Compound & Space group & Case & Method & Remark & Highest-frequency Γ mode without LO–TO splitting [cm⁻¹] \\
\hline
Mg3CdZn4Te8 & Pm & - & MACE-MPA-0 (machine-learned potential) & without LO-TO splitting & 256 \\
murdochite-type Mg6MnO8 & - & - & MACE-MPA-0 (machine-learned potential) & without LO-TO splitting & 574 \\
Sr2OCl2 & Cmmm & - & DFT (LDA) & without LO-TO splitting & 461 \\
Al2Rh & P4/mmm & +6.75% shear strain between [100] and [001] & DFT-PBE & without LO-TO splitting & 377 \\